Crystal & Symmetry & System & Functional & Electron work function [eV] \\
\hline
AlInSr6 (100) & I4/mmm & 11.4 Å slab & DFT (r2SCAN) & 2.7 \\
VNb3 (110) & Fm-3m & 4.5 Å slab & optB88-vdW & 4.1 \\
Ag3AuY2 (110) & P4mm & 10.4 Å slab & hybrid DFT (HSE06) & 3.6 \\
InFeZr2 & - & (110) slab, ≈9-Å-thick layer with the outermost In substituted by Ga, indices in the ordered crystal's lattice basis & DFT (r2SCAN) & 3.9 \\
GaAuCa2 (010) & Amm2 & 4.1 Å slab & r2SCAN+SOC & 2.3 \\
Al4Ni2ScCa (010) & Amm2 & 6.0 Å slab & DFT-PBEsol & 3.9 \\
SnWV (101) & I4/mmm & 6.2 Å slab & r2SCAN+SOC & 3.9 \\
Zn3Hf2 & - & (001) slab, thickness ≈ 8 Å, Hg substituted for the outermost Zn & DFT (r2SCAN) & 4.7 \\
Ga2MoTa2 (100) & P4/mbm & 10.0 Å slab & DFT-PBEsol & 4.5 \\
ZnSc2Mg (110) & Fm-3m & 4.8 Å slab & BLYP & 2.7 \\
CoNb (010) & Pnma & 7.9 Å slab & DFT (r2SCAN) & 4.5 \\
Ti3VC2P2 & P3m1 & (11-20) surface, 6.2 Å film & DFT (r2SCAN) & 4.2 \\